Computed values

Compound; Symmetry; Method; net magnetization [μB per atom]
stannic oxide (SnO2); #62; r²SCAN; 0.00
InPt; #62; r²SCAN; 0.00
ThBa2P2; #164; r2SCAN+rVV10; 0.06
Cd2Ti2N; #164; r²SCAN; 0.00
In4NiK; #63; r²SCAN; 0.00
Al4Sr; #139; r²SCAN; 0.00
PbLi2Cl6; #149; r2SCAN+rVV10; 0.00
Rb2MgCl4; I4/mmm; r²SCAN; 0.00
barium plumbate (BaPbO3); #62; r²SCAN; 0.00
Ac2PbI2; #164; vdW-DF-cx; 0.00
Ba2Ni2Ga3Ge; Cm; r²SCAN; 0.00
Hf2CH; P3m1; BEEF-vdW; 0.00
ThTeS; #189; r2SCAN+rVV10; 0.00
wurtzite magnesium selenide; #186; r²SCAN; 0.00
NiCuBa2N2; #14; r²SCAN; 0.17
GdY2Pd3; P4/mmm; r²SCAN; 0.00